First-principles data

formula & case & functional & remark & solute binding energy relative to a substitutional site in bulk NiSi$_2$, negative if bound [eV] \\
\hline
P_Ni substitutional defect at the Σ5 (310)[001] symmetric tilt GB in NiSi$_2$ (fluorite) & most open Ni substitutional site, solute coverage 1/0.92 nm⁻² & r2SCAN & not checked against measurements & -1.42 \\